non-crystalline In-Zn oxide of metal composition In:Zn = 1:5, Zn atom (with a share of the trapped electrons; neighbours O at 1.95, 2.02 and 2.02 Å; nearest metal In at 2.55 Å; 4.16 Å from the defect) at interstitial H (charge -1; as a hydroxyl; nearest metals Zn at 2.4 Å, Zn at 2.4 Å, Zn at 2.7 Å, Zn at 2.7 Å and Zn at 3.0 Å) / LAK on r²SCAN geometries (remark: such values missed their lab check; a learned potential made the glass; it may ionize in a larger cell; metals trap two of the electrons, and in HSE06 such forms are almost never as stable as charge +1; includes a lasting rearrangement of the glass) / ⁶⁷Zn quadrupolar coupling constant C_Q: 21.9 MHz / electric-field-gradient (EFG) asymmetry η: 0.21
amorphous In-Zn oxide (In:Zn = 1:2), Zn atom (bonded to 4 O; 3.51 Å from the defect) at an O vacancy (charge 0; the missing O was bonded to 2 In and 2 Zn; nearest metals Zn at 2.1 Å, Zn at 2.2 Å, In at 2.3 Å, In at 2.6 Å and Zn at 3.3 Å) / LAK on r²SCAN geometries (remark: such values missed their lab check; a learned potential made the glass) / ⁶⁷Zn quadrupolar coupling constant C_Q: -18.8 MHz
amorphous InGaZnO_x (In/Ga/Zn molar ratio 1/1/4), Zn atom (bonded to 4 O; 3.44 Å from the defect) at interstitial H (charge -1; as a hydroxyl; nearest metals Zn at 2.5 Å, In at 2.6 Å, Zn at 2.9 Å, In at 2.9 Å and Zn at 3.4 Å) / LAK on r²SCAN geometries (remark: such values missed their lab check; a learned potential made the glass; metals trap two of the electrons, and in HSE06 such forms are almost never as stable as charge +1; includes a lasting rearrangement of the glass; the sign means little, as η is near 1) / ⁶⁷Zn quadrupolar coupling constant C_Q: -20.1 MHz
amorphous InGaZnO_x (In/Ga/Zn molar ratio 1/3/6), Zn atom (bonded to 5 O; 3.84 Å from the defect) at interstitial H (charge -1; as H on metal; nearest metals In at 1.8 Å, Zn at 1.9 Å, Zn at 2.5 Å, Zn at 3.0 Å and Zn at 3.0 Å) / LAK on r²SCAN geometries (remark: such values missed their lab check; a learned potential made the glass; usually not the lowest form at this charge) / ⁶⁷Zn quadrupolar coupling constant C_Q: -6.7 MHz
amorphous InGaZnO_x (In/Ga/Zn molar ratio 5/1/3), Zn atom (bonded to 3 O; to 4 O without the defect; 1.90 Å from the defect) at an O vacancy with one H 3.8 Å away (charge -1; as H on metal; the missing O was bonded to 1 Ga and 2 Zn; the metals nearest to the vacant site are In at 1.6 Å, In at 1.8 Å, Zn at 1.9 Å, Zn at 3.5 Å and In at 3.6 Å) / LAK on r²SCAN geometries (remark: such values missed their lab check; a learned potential made the glass; it may ionize in a larger cell; metals trap two of the electrons, and in HSE06 such forms are almost never as stable as charge +1) / ⁶⁷Zn quadrupolar coupling constant C_Q: 43.1 MHz
amorphous InGaZnO_x (In/Ga/Zn molar ratio 1/4/1), Zn atom (bonded to 4 O at 1.96 to 2.00 Å) (the lower in coupling of 2 such), quenched, defect-free, sample ID 3 / LAK on r²SCAN geometries (remark: such values missed their lab check; a learned potential made the glass) / ⁶⁷Zn quadrupolar coupling constant C_Q: 18.2 MHz
amorphous InGaZnO4, Zn atom (bonded to 4 O; 3.92 Å from the defect) at an O vacancy holding one H (charge -1; as H on metal; the missing O was bonded to 3 In and 1 Zn; nearest metals In at 1.7 Å, Zn at 1.7 Å, In at 2.1 Å, In at 2.5 Å and Ga at 3.6 Å) / HSE06 on r²SCAN geometries (remark: such values missed their lab check; a learned potential made the glass; it may ionize in a larger cell; metals trap two of the electrons, and in HSE06 such forms are almost never as stable as charge +1) / ⁶⁷Zn quadrupolar coupling constant C_Q: 19.7 MHz
amorphous InGaZnO_x (In/Ga/Zn molar ratio 1/3/2), Zn atom (bonded to 5 O; 3.82 Å from the defect) at an O vacancy holding one H (charge -1; as H on metal; the missing O was bonded to 2 Ga and 1 Zn; nearest metals Ga at 1.5 Å, Ga at 1.6 Å, Zn at 2.0 Å, Ga at 3.5 Å and Zn at 3.5 Å) / LAK on r²SCAN geometries (remark: such values missed their lab check; a learned potential made the glass; metals trap two of the electrons, and in HSE06 such forms are almost never as stable as charge +1) / ⁶⁷Zn quadrupolar coupling constant C_Q: -19.9 MHz
amorphous Ga-Zn oxide (Ga:Zn = 1:5), Zn atom (bonded to 3 O and 1 H; to 3 O without the defect; 1.80 Å from the defect) at an O vacancy holding one H (charge -1; as H on metal; the missing O was bonded to 4 Zn; nearest metals Zn at 1.6 Å, Zn at 1.8 Å, Zn at 1.8 Å, Zn at 2.5 Å and Zn at 3.4 Å) / HSE06 on r²SCAN geometries (remark: such values missed their lab check; a learned potential made the glass; metals trap two of the electrons, and in HSE06 such forms are almost never as stable as charge +1) / ⁶⁷Zn quadrupolar coupling constant C_Q: 21.5 MHz
non-crystalline In-Zn oxide of metal composition In:Zn = 1:1, Zn atom (bonded to 4 O at 1.93 to 2.06 Å), quenched, defect-free, sample ID 6 / r²SCAN with semicore states (remark: such values missed their lab check; a learned potential made the glass) / ⁶⁷Zn quadrupolar coupling constant C_Q: 17.6 MHz
amorphous InGaZnO_x (In/Ga/Zn molar ratio 1/1/2), Zn atom (bonded to 5 O; 3.17 Å from the defect) at an O vacancy (charge +2; the missing O was bonded to 2 Ga and 1 Zn; nearest metals Zn at 2.6 Å, Ga at 2.9 Å, Ga at 3.0 Å, Zn at 3.1 Å and Zn at 3.2 Å) / r2SCAN (remark: such values missed their lab check; a learned potential made the glass; includes a lasting rearrangement of the glass) / ⁶⁷Zn quadrupolar coupling constant C_Q: -27.7 MHz / electric-field-gradient (EFG) asymmetry η: 0.89
amorphous InGaZnO_x (In/Ga/Zn molar ratio 2/1/3), Zn atom (bonded to 4 O; 2.81 Å from the defect) at interstitial H (charge +1; as a hydroxyl; nearest metals In at 2.4 Å, Zn at 2.4 Å, Zn at 2.5 Å, Zn at 2.6 Å and Zn at 2.7 Å) / LAK on r²SCAN geometries (remark: such values missed their lab check; a learned potential made the glass) / ⁶⁷Zn quadrupolar coupling constant C_Q: 23.6 MHz
non-crystalline Ga-Zn oxide of metal composition Ga:Zn = 1:1, Zn atom (bonded to 4 O; 3.85 Å from the defect) at an O vacancy (charge +2; the missing O was bonded to 2 Ga and 1 Zn; nearest metals Zn at 1.5 Å, Ga at 2.1 Å, Ga at 2.9 Å, Zn at 3.1 Å and Ga at 3.3 Å) / r2SCAN (remark: such values missed their lab check; a learned potential made the glass; includes a lasting rearrangement of the glass) / ⁶⁷Zn quadrupolar coupling constant C_Q: -28.3 MHz / electric-field-gradient (EFG) asymmetry η: 0.46
non-crystalline Ga-Zn oxide of metal composition Ga:Zn = 2:1, Zn atom (bonded to 5 O; to 6 O without the defect; 2.34 Å from the defect) at an O vacancy (charge 0; the missing O was bonded to 2 Ga and 1 Zn; nearest metals Ga at 1.5 Å, Ga at 1.5 Å, Zn at 2.3 Å, Ga at 2.9 Å and Ga at 3.3 Å) / LAK on r²SCAN geometries (remark: such values missed their lab check; a learned potential made the glass) / ⁶⁷Zn quadrupolar coupling constant C_Q: 15.2 MHz
non-crystalline In-Zn oxide of metal composition In:Zn = 1:3, Zn atom (bonded to 5 O; to 4 O without the defect; 3.95 Å from the defect) at an O vacancy holding one H (charge +1; as H on metal; the missing O was bonded to 1 In and 3 Zn; nearest metals In at 1.8 Å, Zn at 2.1 Å, Zn at 2.2 Å, Zn at 2.2 Å and In at 3.3 Å) / LAK on r²SCAN geometries (remark: such values missed their lab check; a learned potential made the glass) / ⁶⁷Zn quadrupolar coupling constant C_Q: -21.7 MHz
non-crystalline In-Zn oxide of metal composition In:Zn = 2:1, Zn atom (neighbours O at 1.90, 2.03 and 2.06 Å; H at 1.70 Å; nearest metal Zn at 2.83 Å; 1.7 Å from the defect) at two interstitial H from a split H2 (charge 0; as one H on metal and a hydroxyl; the metals nearest to either H are Zn at 1.7 Å, In at 2.1 Å, In at 2.6 Å, In at 2.8 Å and In at 2.9 Å) / r2SCAN (remark: such values missed their lab check; a learned potential made the glass) / ⁶⁷Zn quadrupolar coupling constant C_Q: -21.9 MHz / electric-field-gradient (EFG) asymmetry η: 0.30